{"formula": "Y10PN", "sg": "P2/m", "case": "+1% biaxial strain in the (001) plane", "xc": "HSE06 hybrid DFT", "average DOS within approximately ±0.4 eV of the Fermi level [states/eV per atom]": 0.995, "strain energy [meV per atom]": 2.317, "direction-averaged in-plane stress σ_ip (positive for tension) [GPa]": 1.166}
{"formula": "Ba-Ga-Al compound Ba2GaAl", "sg": "R3m, rhombohedral", "xc": "DFT (PBEsol)", "remark": "without LO-TO splitting", "highest Γ-point phonon frequency [cm⁻¹]": 297}
{"formula": "Cu5Si (copper silicide)", "sg": "P-62m, hexagonal", "case": "-3% uniaxial strain parallel to [11-20]", "xc": "DFT (PBEsol)", "average DOS within approximately ±0.2 eV of the Fermi level [states/eV per atom]": 0.293, "strain energy [meV per atom]": 4.032, "uniaxial tensile stress (negative in compression) [GPa]": -3.133}
{"formula": "Ti-Nb compound TiNb5", "sg": "Cmmm, orthorhombic", "case": "2.5 GPa", "xc": "HSE03", "theoretical E_g [eV]": 0.0}